DFT results

monoclinic Ca₂SbO₂Se₂ in C2/m by DFT-r2SCAN → unscreened plasma energy of free electrons 2.20 eV, least unscreened plasma energy over polarisations 0.39 eV, lowest plasmon 1.20 eV, interband onset 1.96 eV, width of clear window above plasmon 0.75 eV, sunlight absorbed by an opaque piece 74 %
RbTlSb in C2/m by r2SCAN+rVV10 → interband ε2 (0.5 eV) 8.8, interband ε2 (0.75 eV) 6.4, interband ε2 (1 eV) 6.3, interband ε2 (1.25 eV) 6.7, interband ε2 (1.5 eV) 6.9, interband ε2 (2 eV) 12
monoclinic VCaTlS₄ in P2₁/m by r2SCAN+rVV10 → electron mass (along b) 0.83 m_e, electron mass (at 15° from a) 1.5 m_e, electron mass (at 15° from the normal to the ab plane) 5.9 m_e
hexagonal Cu₃Mn₂Sb₄ in P6₃/mmc by DFT-r2SCAN → electrons per atom (filled shells, Sb 5p) 3.7, band centre from the Fermi level (filled shells, Sb 5p) -3.64 eV
V4CuAlC2 in P-6m2 by DFT-r2SCAN → states at the Fermi level 0.59 per eV per atom
C16H18CuO10 in P-1 by r2SCAN+rVV10 → elastic constant (C44) 24.3 GPa, elastic constant (C55) 5.8 GPa, elastic constant (C66) 7.7 GPa, elastic constant (C14) -3.5 GPa, elastic constant (C15) -1.8 GPa, elastic constant (C16) 0.1 GPa
trigonal PtFe₂Sr₃O₉ in P3̄m1 by r2SCAN+U → volume 12.0 Å³ per atom
Y3Ni2Al7 in R-3m by DFT-r2SCAN → mean Bader basin volume (Y) 16.6 Å³, mean Bader basin volume (Ni) 24.7 Å³, mean Bader basin volume (Al) 16.6 Å³
triclinic CrSb₂F₁₂ in P1̄ by r2SCAN+U+rVV10 → hole mass (at 14° from the normal to the bc plane) 12 m_e, hole mass (at 13° from b) 25 m_e
monoclinic V₆CP₂ in C2/m by DFT-r2SCAN → plasma frequency 3.35 eV, rms Fermi velocity 3.17 ×10⁵ m/s, resistivity times mean free path 14.7 ×10⁻¹⁶ Ω m², lowest plasma frequency 3.21 eV, highest plasma frequency 3.53 eV, resistivity times mean free path along best axis 13.6 ×10⁻¹⁶ Ω m²
orthorhombic RhMgRbF₆ in Imma by r2SCAN shifted to the HSE06 gap → refractive index at long wavelengths 1.54, electronic permittivity 2.37, refractive index at 589 nm 1.56, birefringence at long wavelengths 0.065, birefringence at 589 nm 0.087, Abbe number 33
Y2Sc5Zr in Pbam by DFT-r2SCAN → electrons per atom (filled shells, Y 4d) 2.4, band centre from the Fermi level (filled shells, Y 4d) -1.05 eV, electrons per atom (filled shells, Sc 3d) 1.7, band centre from the Fermi level (filled shells, Sc 3d) -0.84 eV, electrons per atom (filled shells, Zr 4d) 3.2, band centre from the Fermi level (filled shells, Zr 4d) -0.92 eV